Al9 Ba1 Ni2 [P6/mmm]; r2SCAN meta-GGA; mean phonon frequency (Ba) 78 cm-1; mean phonon frequency (Ni) 210 cm-1; mean phonon frequency (Al) 245 cm-1
Cl1 Li1 O3 S1 [C2/m]; r²SCAN+rVV10; mean phonon frequency (Li) 388 cm-1; mean phonon frequency (S) 641 cm-1; mean phonon frequency (Cl) 173 cm-1; mean phonon frequency (O) 503 cm-1
ZrIrSb [F-43m]; r2SCAN meta-GGA; mean phonon frequency (Zr) 193 cm-1; mean phonon frequency (Ir) 128 cm-1; mean phonon frequency (Sb) 156 cm-1
Cd2GeSiAs4 [I-4]; r²SCAN+rVV10; mean phonon frequency (Cd) 101 cm-1; mean phonon frequency (Ge) 188 cm-1; mean phonon frequency (Si) 334 cm-1; mean phonon frequency (As) 176 cm-1
CoRhF6 [P-1]; r²SCAN+U; mean phonon frequency (Co) 218 cm-1; mean phonon frequency (Rh) 277 cm-1; mean phonon frequency (F) 324 cm-1
Ba2 Ge1 O4 [P2<sub>1</sub>/m]; r2SCAN meta-GGA; mean phonon frequency (Ba) 97 cm-1; mean phonon frequency (Ge) 292 cm-1; mean phonon frequency (O) 383 cm-1
Ag1 C1 F3 O3 S1 [R-3]; r²SCAN+rVV10; mean phonon frequency (Ag) 79 cm-1; mean phonon frequency (C) 962 cm-1; mean phonon frequency (S) 655 cm-1; mean phonon frequency (O) 478 cm-1; mean phonon frequency (F) 373 cm-1
MnAu4 [I4/m]; r2SCAN meta-GGA; mean phonon frequency (Mn) 149 cm-1; mean phonon frequency (Au) 87 cm-1
zircon-type ScVO<sub>4</sub> [I4<sub>1</sub>/amd]; r2SCAN meta-GGA; mean phonon frequency (Sc) 238 cm-1; mean phonon frequency (V) 429 cm-1; mean phonon frequency (O) 433 cm-1
La2 Mg1 O6 Ru1 [R-3]; r2SCAN meta-GGA; mean phonon frequency (La) 119 cm-1; mean phonon frequency (Mg) 357 cm-1; mean phonon frequency (Ru) 263 cm-1; mean phonon frequency (O) 387 cm-1
Al1 S7 Ti1 Y3 [P6<sub>3</sub>]; r2SCAN meta-GGA; mean phonon frequency 221 cm-1; Debye temperature of the mean phonon frequency 424 K; widest phonon gap 68 cm-1; zero point energy 41.1 meV/atom; isochoric specific heat at 298 K 0.474 J/(g K)
defect chalcopyrite ZnGa<sub>2</sub>Te<sub>4</sub> [I-4]; r²SCAN+rVV10; mean phonon frequency (Zn) 137 cm-1; mean phonon frequency (Ga) 163 cm-1; mean phonon frequency (Te) 109 cm-1